First-principles data

At the TASK level, an O vacancy near the interface of HfO2/SiO2 on Si(001) (0.4 Å into the amorphous SiO2 from interface 3, the second interface of SiO2 with HfO2, at a site bonded to 2 Hf + 1 Si) (remark: one site in one model; a metastable level in HSE06; not converged with the cell's size; the same calculation in HSE06 missed its lab check) shows a transition level above valence band of Si (+2/+1) of 0.78 eV.

At the HISS level, P on the Se site in zinc-blende ZnSe (total magnetization (μB): 1 for q = 0, 0 for q = -1) shows a mass-weighted displacement ΔQ between the charge states (0/-1) of 3.01 amu^½ Å and a largest displacement of an atom between the charge states (0/-1) of 0.25 Å.

At the r²SCAN level, Co on the Si site in orthorhombic zirconium disilicide (ZrSi<sub>2</sub>) (space group Cmcm, #63) (most stable of the symmetry-inequivalent sites) (remark: not checked against measurements) shows a solution energy (against bulk Co and bulk Si) of 0.66 eV.

At the r2SCAN molecular dynamics level, the recoil ejection of O from the surface of initially bare Al(111), then modified (added O: 7.3 per nm²) (kick along the outward normal to the O atom, which has 3 O-Al bonds to the surface and is outermost, 0.83 nm² cell at 0 K, one trajectory after a recoil of 10.56 eV) shows a gain in potential energy (at 4.87 fs) of 1.34 eV, a gain in potential energy (at 10.37 fs) of 3.98 eV, a gain in potential energy (at 15.98 fs) of 5.84 eV, a gain in potential energy (at 24.37 fs) of 6.97 eV, a gain in potential energy (at 34.43 fs) of 7.68 eV and a gain in potential energy (at 44.12 fs) of 8.14 eV.